{"formula": "[SnCl3]- in aqueous media", "case": "trigonal-pyramidal geometry, singlet state", "xc": "ωB97M-V/SMD//B3LYP-D4 with 12 explicit outer waters", "combined IAO charge of all outer-sphere H2O molecules [e]": -0.24}
{"formula": "uncharged aqueous species [VCl2(OH)(H2O)3]", "case": "octahedral structure, 2S + 1 = 3", "xc": "ωB97M-V/SMD//B3LYP-D4 with 12 explicit outer waters", "combined IAO charge of all outer-sphere H2O molecules [e]": 0.30}
{"formula": "aqueous [In(C4H5O6)(H2O)5]²⁺", "case": "octahedral, singlet, ligand bound by 1 carboxyl O, protonated at alcohol O ×2 and carboxyl O; ligand, in any protonation state: L-tartrate", "xc": "ωB97M-V/SMD//B3LYP-D4 with 12 explicit outer waters", "combined IAO charge of all outer-sphere H2O molecules [e]": 0.70}
{"formula": "[Cu(C3H2O4)(H2O)2]- in aqueous media", "case": "T-shaped, singlet, ligand bound by 1 carboxyl O; ligand, in any protonation state: malonate", "xc": "ωB97M-V/SMD//B3LYP-D4 with 12 explicit outer waters", "combined IAO charge of all outer-sphere H2O molecules [e]": -0.33}